{"compound": "(001) ZrPt surface", "space_group": "Cmcm, #63", "system": "12.8 Å film", "method": "CHGNet 0.3.0 (machine-learned potential)", "surface energy [J/m²]": 1.05}